Computed values

With PBEsol, we obtain for SnPt$_{3}$Te$_{8}$ (P2/m) (-3% isotropic strain within the (010) plane) (remark: doubtful: it relaxed to a cell whose proportions differ from the given one's by over 8%) a volume of 24.7 Å³/atom. Calculations on AgAuBi$_{8}$ (C222) with PBEsol yield a formation energy of 0.04 eV/atom. With optB88-vdW, we obtain for TiWMn$_{4}$ (F$\bar{4}$3m) a density of states within about 0.2 eV of the Fermi level of 1.587 states/eV per atom. Calculations on Ruddlesden–Popper Sr$_{4}$Cr$_{3}$O$_{10}$ ((001) biaxial strain, ε$_{∥}$ = +1.6%, ε$_{⊥}$ = 0) with r2SCAN (remark: not the ground state) yield a magnetic moment of 0.35 μB/atom. With r2SCAN+D3(BJ), we obtain for HfNbSe$_{2}$Te$_{2}$ (Cm) a density of states within about 0.2 eV of the Fermi level of 0.471 states/eV per atom, a shear modulus (Hill average) of 23.44 GPa, a Young's modulus (Hill average) of 56.86 GPa and a Poisson's ratio (Hill average) of 0.213. Calculations on C$_{3}$H$_{12}$GaN (R3m) with HSE06+BSE yield a binding energy of the lowest direct exciton of 2.101 eV, an energy of the lowest bright exciton of 4.883 eV and a refractive index at 589 nm with excitons of 1.730. With WC, we obtain for Y$_{3}$CoZn$_{2}$ (P4/mmm) (pressure: 2 GPa) a calculated band gap of 0.00 eV. With r2SCAN, we obtain for SrCoSb (P6$_{3}$/mmc) (remark: doubtful: the run may have ended in a false, metastable or unconverged electronic or spin state) an elastic constant C33 of 77.84 GPa and an elastic constant C44 of 28.30 GPa. Calculations on Cu$_{2}$GaVS$_{4}$ (I$\bar{4}$) with MACE-MPA-0 (machine-learned potential) yield a bulk modulus of 70 GPa. With PBEsol, we obtain for Ti$_{6}$In$_{2}$C (Fm$\bar{3}$m) a magnetic moment of 0.23 μB/atom. Calculations on Cr2SbTe6 (P-31m) with PBEsol yield a formation energy of -0.11 eV/atom. Calculations on ordered Mg$_{0.5}$Cd$_{0.5}$SnO$_{3}$ (R3) with HSE06 yield a formation energy of -1.82 eV/atom. Calculations on HfZr$_{2}$Pt$_{4}$Bi$_{4}$ (Aem2) with MACE-MPA-0+D3(BJ) (machine-learned potential) yield a bulk modulus of 110 GPa. With rev-vdW-DF2, we obtain for ordered CrTeBr$_{0.5}$I$_{0.5}$ (Pmm2) (magnetic moments reversed on every other (010) plane) a density of states within about 0.4 eV of the Fermi level of 0.292 states/eV per atom, a largest spin moment on one atom of 3.025 μB and an energy relative to the ferromagnetic start of 71.94 meV per Cr atom. With SevenNet-l3i5 (machine-learned potential), we obtain for Zr$_{6}$PtSe$_{2}$ (P$\bar{6}$2m) a bulk modulus of 122 GPa. Calculations on Ca3TeO6 (R-3) with PBEsol yield a volume of 13.2 Å³/atom. With RS-DDH, we obtain for ordered Cd$_{0.4}$Mg$_{0.6}$S$_{0.6}$Se$_{0.4}$ (Imm2) a calculated band gap of 3.27 eV. With LDA, we obtain for B$_{2}$AsN (R3m) (remark: doubtful: it includes the strain energy of another functional's geometry) a formation energy of -0.09 eV/atom. With HSE06, we obtain for BaAl$_{2}$O$_{4}$ (P6$_{3}$22) (-1.2% isotropic strain within the (0001) plane) a calculated band gap of 5.72 eV. Measurements on unstrained BaAl2O4 (P63) find a band gap of 5.8 eV (approximate). Calculations on ordered Si$_{0.125}$Ge$_{0.875}$ (P$\bar{4}$m2) with Tersoff (force field) yield a volume of 22.3 Å³/atom. With PBEsol, we obtain for Ba3RuS6 (R-3c) a density of states within about 0.4 eV of the Fermi level of 0.750 states/eV per atom. With PET-MAD-S 1.6 (machine-learned potential), we obtain for Cd4Cu3 (I4/mmm) an elastic constant C44 of 29.81 GPa, a Poisson's ratio (Hill average) of 0.382, a longitudinal speed of sound in a polycrystal of 3.465 km/s, a transverse speed of sound in a polycrystal of 1.516 km/s and an elastic Debye temperature of 200.1 K. With r2SCAN, we obtain for W$_{2}$Co$_{3}$Ni$_{3}$ (R32) a volume of 11.6 Å³/atom. Calculations on MoCr$_{2}$Ge (Ama2) with r2SCAN yield a longest distance from Cr to its first shell of neighbours of 2.919 Å. With PET-OMat-S (machine-learned potential), we obtain for UPdSb2 (P4/nmm) (remark: not the ground state; without LO-TO splitting) a highest zone-center phonon of 164 cm-1. Calculations on Sr$_{2}$CoAl (R3m) with PET-OMat-S (machine-learned potential) yield a volume of 31.9 Å³/atom. With HSE06, we obtain for Au$_{5}$Cu$_{4}$Bi (P3m1) a calculated band gap of 0.00 eV. Calculations on BaPtSi$_{3}$ (I4mm) (-3% isotropic strain within the (001) plane) with r2SCAN (remark: without LO-TO splitting) yield a highest zone-center phonon of 353 cm-1. Calculations on ilmenite-type ZnSnO$_{3}$ (ε = +1% along [0001], all other strain components zero) with r2SCAN (remark: doubtful) yield a hole mass (harmonic mean over directions) of 2.571 m_e. With HSE06, we obtain for NiAgIr$_{6}$ (P4/mmm) a formation energy of 0.29 eV/atom. With r2SCAN, we obtain for Ag$_{2}$HfSeO$_{6}$ (R3) (fixed Ag$_{2}$HfTeO$_{6}$ cell) a median energy of the optical transitions of 6.694 eV. With PBEsol, we obtain for Cr$_{3}$Rh$_{13}$ (Amm2) (pressure: 16 GPa) (remark: doubtful) a volume of 12.5 Å³/atom.